DFT results

Calculations on Ge(100)-(2×1), with one H on each dimer atom, after adsorbing 2.3 HF per nm² (1.28 nm² cell) with r²SCAN+rVV10 (remark: a rebuilt layer, which a real surface needn't reach; from a provisional projection) yield a mean H-Ge ICOHP (added H bonded to 1 Ge) of -5.96 eV and a mean H-Ge bond order ICOBI (added H bonded to 1 Ge) of 0.94.